α-cristobalite SiO₂(101) surface with 4.9 single silanols/nm², etch step (*CH2)SiF3 + HF(g) + NH3(g) → *CH3 + NH3(g) + SiF4(g) (HF breaking the last Si-C back bond, with NH3 as the proton's relay), 1.63 nm² cell by HSE06-D3(BJ)//r2SCAN+rVV10 with a ωB97M-V cluster correction (remark: r2SCAN+rVV10 missed its lab check on barriers; a barrierless path may exist; a higher saddle may lie on the way; a proton is already shared or passed in the adsorbed state; the saddle covers only a later part of the step) → ΔE‡ relative to the adsorbed reactants 1.57 eV